face-centered cubic Ir, +1.6% (111) biaxial strain by MEAM (force field) → energy relative to the unstrained cell 17.31 meV/atom, mean in-plane stress, positive in tension 11.73 GPa
Ca₆ZrSe₈ in Fm3̄m, cubic, +2.4% (111) biaxial strain by PET-OMat-S (machine-learned potential) → energy relative to the unstrained cell 7.631 meV/atom, mean in-plane stress, positive in tension 1.800 GPa
AlB₂N₃ in P6₃mc, hexagonal, -1% (0001) biaxial strain by GGA-PBEsol → energy relative to the unstrained cell 3.432 meV/atom, mean in-plane stress, positive in tension -7.230 GPa
SnGeO2 in P4mm, -4.5% biaxial strain in the (001) plane, other dimensions held by rVV10 → energy relative to the unstrained cell 46.10 meV/atom, mean in-plane stress, positive in tension -10.64 GPa
tetragonal Ag₂CdI₄ in I4̄2m, tetragonal, (100) in-plane biaxial strain of +2.4%, no out-of-plane cell relaxation by PET-OMat-S (machine-learned potential) → energy relative to the unstrained cell 3.119 meV/atom, mean in-plane stress, positive in tension 0.499 GPa
Li₃Cl₂At in Imm2, orthorhombic, -1.2% (001) biaxial strain by r2SCAN meta-GGA → energy relative to the unstrained cell 0.358 meV/atom, mean in-plane stress, positive in tension -0.202 GPa
Ba in Im3̄m, cubic, -1.5% (001) biaxial strain by PET-OMat-S (machine-learned potential) → energy relative to the unstrained cell -1.069 meV/atom, mean in-plane stress, positive in tension 0.103 GPa
Cs₂GeCl₅Br in I4mm, tetragonal, -0.8% [110] uniaxial strain by GGA-PBEsol → energy relative to the unstrained cell 0.077 meV/atom, uniaxial stress, positive in tension -0.101 GPa
InGa₂P₂As in I4̄m2, tetragonal, (001) in-plane biaxial strain of +3.6%, no out-of-plane cell relaxation by GGA-PBEsol → energy relative to the unstrained cell 26.18 meV/atom, mean in-plane stress, positive in tension 5.001 GPa
Mg₂CdZn₃Te₆ in P3m1, trigonal, (0001) in-plane biaxial strain of +2.4%, no out-of-plane cell relaxation by DFT-LDA → energy relative to the unstrained cell 11.28 meV/atom, mean in-plane stress, positive in tension 2.350 GPa
MgZn₂O₃ in P3m1, trigonal, +4.5% (0001) biaxial strain by r2SCAN meta-GGA → energy relative to the unstrained cell 37.13 meV/atom, mean in-plane stress, positive in tension 10.86 GPa
In₄AlPAs₄ in R3m, rhombohedral, uniaxially strained by -3% along [112̄0], zero transverse strain by r2SCAN meta-GGA → energy relative to the unstrained cell 8.809 meV/atom, uniaxial stress, positive in tension -3.597 GPa
double perovskite Sr₂AlNbO₆, -1% (001) biaxial strain by r2SCAN meta-GGA → energy relative to the unstrained cell 2.898 meV/atom, mean in-plane stress, positive in tension -3.729 GPa
BeGeN₂ in I4̄2d, tetragonal, +0.8% (100) biaxial strain by DFT-LDA → energy relative to the unstrained cell 1.215 meV/atom, mean in-plane stress, positive in tension 2.764 GPa
YBi₃O₄Se₂ in Amm2, orthorhombic, (001) in-plane biaxial strain of +1%, no out-of-plane cell relaxation by PET-MAD-S 1.6 (machine-learned potential) → energy relative to the unstrained cell 2.626 meV/atom, mean in-plane stress, positive in tension 2.248 GPa
GaB3Sb2As2 in Cm, +2% uniaxial strain along [010] by SOGGA → energy relative to the unstrained cell 2.565 meV/atom, uniaxial stress, positive in tension 1.085 GPa
Pb₂AlTaO₆ in Fm3̄m, cubic, (001) in-plane biaxial strain of -3%, no out-of-plane cell relaxation by r2SCAN meta-GGA → energy relative to the unstrained cell 34.38 meV/atom, mean in-plane stress, positive in tension -16.00 GPa
ZrMo₂O₈ in C2/m, monoclinic, shear strain of +1.12% between the [100] and [010] directions by rVV10 → energy relative to the unstrained cell 0.237 meV/atom, shear stress 0.447 GPa
InAl₃N₃As in R3m, rhombohedral, -0.75% (0001) biaxial strain by MACE-MPA-0 (machine-learned potential) → energy relative to the unstrained cell 1.148 meV/atom, mean in-plane stress, positive in tension -1.706 GPa
NaTl₃Br₄ in Cmmm, orthorhombic, +2% [010] uniaxial strain by MACE-MPA-0 (machine-learned potential) → energy relative to the unstrained cell 1.362 meV/atom, uniaxial stress, positive in tension 0.575 GPa
NaAgAl₂S₄ in I4̄, tetragonal, -2% (001) biaxial strain by r2SCAN+D3(BJ) → energy relative to the unstrained cell 2.308 meV/atom, mean in-plane stress, positive in tension -0.870 GPa
LaSbS₂F₂ in Pmn2₁, orthorhombic, (001) in-plane biaxial strain of +2.25%, no out-of-plane cell relaxation by PET-OMAD-S (machine-learned potential) → energy relative to the unstrained cell 8.430 meV/atom, mean in-plane stress, positive in tension 2.759 GPa
Ti₂Sn in P6₃/mmc, hexagonal, (0001) in-plane biaxial strain of +3%, no out-of-plane cell relaxation by HSE06 hybrid DFT → energy relative to the unstrained cell 31.83 meV/atom, mean in-plane stress, positive in tension 8.814 GPa
Ga₃PAs₂ in I4̄m2, tetragonal, (001) in-plane biaxial strain of +2.4%, no out-of-plane cell relaxation by GGA-PBEsol → energy relative to the unstrained cell 11.97 meV/atom, mean in-plane stress, positive in tension 3.649 GPa
GdPd2In in Fm-3m, +2% biaxial strain in the (001) plane, other dimensions held by PET-OMat-S (machine-learned potential) → energy relative to the unstrained cell 9.408 meV/atom, mean in-plane stress, positive in tension 3.557 GPa
BaCa₃Ge₈ in R32, rhombohedral, uniaxially strained by -4.5% along [0001], zero transverse strain by DFT-LDA → energy relative to the unstrained cell 16.43 meV/atom, uniaxial stress, positive in tension -5.130 GPa
ε-InSe, +1.5% [112̄0] uniaxial strain by r2SCAN+rVV10 → energy relative to the unstrained cell 1.198 meV/atom, uniaxial stress, positive in tension 0.858 GPa
InGa₄P₃As₂ in R3m, rhombohedral, +1% [112̄0] uniaxial strain by r2SCAN+rVV10 → energy relative to the unstrained cell 0.833 meV/atom, uniaxial stress, positive in tension 1.201 GPa
Cd₂Sn₂As₂BiSb in C2, monoclinic, +1.2% [100] uniaxial strain by GGA-PBEsol → energy relative to the unstrained cell 0.582 meV/atom, uniaxial stress, positive in tension 0.476 GPa
LiTlZrF6 in P312, +3% biaxial strain in the (0001) plane by BEEF-vdW → energy relative to the unstrained cell 4.118 meV/atom, mean in-plane stress, positive in tension 1.353 GPa
La2PdZnAs2O2 in P-4m2, +1.6% uniaxial strain along [100], other dimensions held by MACE-MPA-0 (machine-learned potential) → energy relative to the unstrained cell 2.110 meV/atom, uniaxial stress, positive in tension 2.279 GPa
Ag2HgGeSe2Te2 in Fmm2, -1.5% uniaxial strain along [100] by DFT-LDA → energy relative to the unstrained cell 0.761 meV/atom, uniaxial stress, positive in tension -0.578 GPa